Task: estimate the hybrid DFT (HSE06) result for H interstitial in a TiN(001)/monoclinic HfO₂(010)/TiN(001) stack containing 7.5 additional O per nm² (defect in the m-HfO₂ layer, 8.4 Å away from the electrode's terminating plane at interface 1, at a density of 9.4 × 10¹³ cm⁻²) (remark: one site in one model; only one void was searched; not checked against measurements).
Answer: defect formation energy, EF set by the metal electrode, μ from the total energy of the H₂ molecule 0.96 eV